* Sn$_{2}$HfBr$_{8}$ (space group C2/m): rev-vdW-DF2 mass density 4.716 g/cm³, average nearest-neighbor distance ⟨d$_{NN}$⟩ 2.664 Å, lattice parameter a 12.64 Å, lattice constant b 9.517 Å, c-axis lattice parameter 6.526 Å, β angle of the conventional unit cell 108.9 degrees
* Ir$_{3}$RuS$_{8}$ (space group R$\bar{3}$): DFT-r2SCAN mass density 8.381 g/cm³, average nearest-neighbor distance ⟨d$_{NN}$⟩ 2.344 Å, lattice parameter a 8.047 Å, c-axis lattice parameter 9.902 Å, avg. NN distance at the S site (3 neighbors) 2.357 Å
* Sr$_{2}$PdAg (space group P4/mmm): DFT-r2SCAN mass density 5.852 g/cm³, average nearest-neighbor distance ⟨d$_{NN}$⟩ 3.267 Å, lattice parameter a 3.803 Å, c-axis lattice parameter 7.641 Å, closest interatomic contact involving palladium 3.234 Å
* K$_{4}$HF$_{3}$ (space group Pm$\bar{3}$m): DFT-HSE06 mass density 2.224 g/cm³, average nearest-neighbor distance ⟨d$_{NN}$⟩ 2.715 Å, lattice parameter a 5.430 Å, avg. NN distance at the K site (6 neighbors) 2.715 Å